DFT-HSE06 predicts that Ag$_{5}$Br$_{2}$F$_{5}$ [No. 2] has a calculated minimum direct band gap of 0.55 eV.